Calculated properties

compound	system	method	remark	result
Zn_Al near the a-Al2O3/a-InGa3Zn2O8 interface	2.0 Å into the amorphous Al2O3 from interface 2, at a site bonded to 4 O, Fermi level at the VBM of amorphous InGa3Zn2O8, against hcp Zn and fcc Al	HSE06	one site in one model; not converged with the cell's size; a hybrid's energy for a metal is a doubtful reference; not checked against measurements	formation energy (q = +1) 3.83 eV
Pt_2/TiC(100) (clean surface)	lowest-energy isomer identified, without surface reaction	PBEsol	the same calculation in r2SCAN+rVV10 missed its lab check; the program warned about an electronic state	mean adsorption energy per atom relative to free atoms (positive = exothermic) 5.46 eV